interstitial H near the interface of nitrided SiO2 on 4H-SiC(11-20) (3.8 Å into the 4H-SiC from interface 2, bonded to 1 C + 1 Si at charge +1, bonded to 3 Si at charge -1) was studied in HISS (remark: one site in one model; a metastable level in HSE06; the same calculation in HSE06 missed its lab check), where its +1/0 CTL referenced to the 4H-SiC VBM equals 2.86 eV and its 0/-1 CTL referenced to the 4H-SiC VBM equals 1.46 eV.